{"compound": "BaMg2Si2O7", "space_group": "C2/c", "system": "-1% uniaxial strain along [100]", "method": "r2SCAN meta-GGA", "static relative permittivity": 9.2}
{"compound": "In8Ga3", "space_group": "C2/m", "method": "optB88-vdW", "remark": "doubtful: it includes the strain energy of another functional's geometry", "formation enthalpy [eV atom⁻¹]": 0.04}
{"compound": "BeHgPbSe4", "space_group": "I-4, no. 82", "method": "DFT (PBEsol)", "elastic stiffness constant C44 [GPa]": 24.60, "ν (Hill average)": 0.306, "longitudinal sound velocity v_l (polycrystalline) [km/s]": 2.880, "polycrystalline transverse sound velocity [km/s]": 1.523, "elastic-constant Debye temperature T_D [K]": 170.7}
{"compound": "LiCuAg3Zn4", "space_group": "Imm2, no. 44", "system": "biaxial ε_∥ = +0.5%, (010) plane", "method": "DFT (PBEsol)", "atomic volume [Å³/atom]": 14.4}
{"compound": "MgCrF5", "space_group": "C2/c, no. 15", "method": "AK13", "magnetic moment [Bohr magnetons per atom]": 0.43}
{"compound": "B3P2As", "space_group": "Pmm2, no. 25", "method": "GFN1-xTB (tight binding)", "remark": "without LO-TO splitting", "highest phonon wavenumber at q = 0 (without LO–TO splitting) [1/cm]": 763}
{"compound": "Al5RhPt2", "space_group": "P3m1, no. 156", "method": "r2SCAN meta-GGA", "electronic DOS in a window of about ±0.2 eV centered on the Fermi energy [states/eV per atom]": 0.404}
{"compound": "BaBi4O6Br2", "space_group": "I4/mmm, no. 139", "method": "r2SCAN+D3(BJ)", "elastic stiffness constant C33 [GPa]": 36.48, "elastic stiffness constant C44 [GPa]": 22.76, "ν (Hill average)": 0.240}
{"compound": "NdScSb", "space_group": "I4/mmm, no. 139", "method": "HSE06 hybrid DFT", "electronic DOS in a window of about ±0.2 eV centered on the Fermi energy [states/eV per atom]": 0.378, "electron spin polarization in an energy window around E_F [%]": 66.02, "largest single-site spin moment (m_max) [μB]": 3.393}
{"compound": "Cd2SnMgO4", "space_group": "Imm2, no. 44", "method": "r2SCAN meta-GGA", "reciprocal of the direction-averaged inverse hole effective mass [mₑ]": 0.429}
{"compound": "W6CoPtNi4", "space_group": "Amm2, no. 38", "method": "PET-OMat-S (machine-learned potential)", "atomic volume [Å³/atom]": 13.7}
{"compound": "RbFeO6I", "space_group": "P312", "system": "at 5 GPa", "method": "LDA+U", "remark": "doubtful: it relaxed to a cell whose proportions differ from the given one's by over 8%", "atomic volume [Å³/atom]": 14.3}
{"compound": "CsAgCdS2", "space_group": "I-4m2, no. 119", "method": "BLYP", "remark": "without LO-TO splitting", "highest phonon wavenumber at q = 0 (without LO–TO splitting) [1/cm]": 220}
{"compound": "Zr4Ir2Co", "space_group": "R-3m, no. 166", "method": "r2SCAN meta-GGA", "atomic volume [Å³/atom]": 19.4}
{"compound": "chalcopyrite ZnSiP2", "space_group": "I-42d", "system": "-1.6% biaxial strain in the (110) plane", "method": "optB86b-vdW", "calculated minimum vertical band gap [eV]": 1.127, "measured": "unstrained ZnSiP2 (I-42d): smallest direct gap 2.96 eV (298 K)"}
{"compound": "PtPd2Au", "space_group": "P4/mmm, no. 123", "system": "biaxial ε_∥ = +3%, (001) plane", "method": "r2SCAN meta-GGA", "electronic DOS in a window of about ±0.2 eV centered on the Fermi energy [states/eV per atom]": 1.344, "average Fermi velocity [10⁵ m/s]": 2.823, "mean biaxial stress (tension positive) [GPa]": 2.995}
{"compound": "MoCr2Ge", "space_group": "Ama2, no. 40", "method": "LAK", "remark": "doubtful: it includes the strain energy of another functional's geometry", "formation enthalpy [eV atom⁻¹]": 0.26}
{"compound": "MgTiPd4", "space_group": "Cmmm, no. 65", "method": "r2SCAN meta-GGA", "formation enthalpy [eV atom⁻¹]": -0.55}
{"compound": "PbCdSTe", "space_group": "R3m, no. 160", "system": "biaxial ε_∥ = -3%, (0001) plane", "method": "HSE06 hybrid DFT", "(0001) out-of-plane strain [%]": 2.977}
{"compound": "Ni2AgCu5", "space_group": "Pmm2, no. 25", "system": "uniaxial [100] strain of -2%", "method": "HISS", "electronic DOS in a window of about ±0.2 eV centered on the Fermi energy [states/eV per atom]": 0.273, "strain energy per atom [meV/atom]": 2.178, "uniaxial normal stress (compression negative) [GPa]": -2.493}
{"compound": "Fe4Co2PdNi", "space_group": "P4mm, no. 99", "method": "MACE-MPA-0 (machine-learned potential)", "remark": "doubtful: it relaxed to a cell whose proportions differ from the given one's by over 8%", "K_0 [GPa]": 176}
{"compound": "ordered Sr1.5Ca2.5NiS6", "space_group": "R32, no. 155", "system": "biaxial ε_∥ = -0.8%, (11-20) plane", "method": "r2SCAN meta-GGA", "atomic volume [Å³/atom]": 21.8}
{"compound": "La3YSc2O9", "space_group": "P3m1, no. 156", "method": "MACE-MPA-0 (machine-learned potential)", "atomic volume [Å³/atom]": 14.4}
{"compound": "ordered BeAg2Si0.5Ge0.5Te4", "space_group": "Amm2, no. 38", "method": "MS1", "electronic DOS in a window of about ±0.4 eV centered on the Fermi energy [states/eV per atom]": 0.198}